Computed values

Co2NiAgAl4 (Pmm2) | PBEsol | lowest optical-branch frequency at the BZ center (negative for an imaginary mode): 47.89 cm-1